Within HSE06, SrSnO3 (space group Cmcm) is found to have a lattice parameter a of 3.181 angstrom, a b of 10.78 angstrom, a c of 7.686 angstrom, a density ρ of 6.406 g/cc, a nearest-neighbor distance averaged over all atoms of 2.162 angstrom and a shortest interatomic distance d_min of 2.051 angstrom. In the lab, SrSnO3 (perovskite, Pnma) shows a density of 6.434 g/cm³ (from unit-cell volume).
LaSc5Zn4 (space group P4/mmm) was studied in MACE-MPA-0 (machine-learned potential), where its single-crystal elastic constant C44 equals 46.03 GPa, its isotropic Poisson ratio (VRH) equals 0.216, its polycrystalline P-wave velocity equals 4.297 km/s, its transverse acoustic velocity vT in polycrystalline form equals 2.586 km/s and its Debye characteristic temperature from elastic data equals 307.6 K.